Crystal & Space group & System & experimental value & Functional & Remark & Result \\
\hline
η-UO$_{3}$ & - & strained +1.8% in shear between [100] and [010] & - & DFT-r2SCAN & - & E(ε) − E(0) 1.327 meV per atom; stress in shear 1.744 GPa \\
rhombohedral La$_{2}$NiAlO$_{6}$ & R$\bar{3}$ & ferromagnetic order & - & DFT-PBEsol & - & net magnetic moment μ 0.10 μ_B/atom \\
tetragonal ZnY$_{2}$Cu$_{2}$ & P4/mbm & - & - & AM05 & doubtful & mean density of states in a window of roughly ±0.2 eV centred on E$_{F}$ 0.825 states/eV per atom \\
rhombohedral PbIrF$_{6}$ & R$\bar{3}$ & - & - & DFT-PBEsol & - & mean density of states in a window of roughly ±0.2 eV centred on E$_{F}$ 0.865 states/eV per atom; spin polarization near E$_{F}$ -92.10 %; largest local magnetic moment (spin contribution) 0.677 μB \\
chalcopyrite CuAlS$_{2}$ & - & strained +4.5% in shear between [100] and [001] & unstrained CuAlS2 (I-42d): electron mass 0.12 m_e (single crystal, exciton reflectivity analysis) & DFT-HSE06 & - & effective mass of electrons 0.24 m_0 \\
TlCrO2Cl2 & Pmm2 & spins ferromagnetic & - & rVV10 & - & Voigt–Reuss–Hill shear modulus 17.95 GPa; E$_{Hill}$ 46.56 GPa; largest local magnetic moment (spin contribution) 2.522 μB; Voigt-Reuss-Hill Poisson ratio ν$_{VRH}$ 0.297 \\
cubic NaAc$_{2}$OsSe$_{6}$ & Fm$\bar{3}$m & - & - & DFT (LDA) & - & mean density of states in a window of roughly ±0.2 eV centred on E$_{F}$ 0.982 states/eV per atom \\
trigonal HfZr$_{3}$STe$_{7}$ & P3m1 & P = 6 GPa & - & r2SCAN+rVV10 & - & mean density of states in a window of roughly ±0.4 eV centred on E$_{F}$ 0.289 states/eV per atom \\